Simulation summary

Formula  Symmetry  System  Method  Remark  Bandgap at the r2SCAN peak stress [eV]
Si  Fd-3m  in shear on (111) along [-1-12], other stresses relaxed  HSE06 on r2SCAN geometries  past the first instability in r2SCAN; on a coarse k-mesh that may miss the band edges  0.00